Computed values

DFT (LDA) gives hexagonal BN (-1% biaxial strain in the (0001) plane) (remark: doubtful) a hole mass (harmonic mean over directions) of 0.887 m_e.

rSCAN predicts that orthorhombic HfSiO4 in Pmmm (at 5 GPa) has a hole mass (harmonic mean over directions) of 2.205 m_e.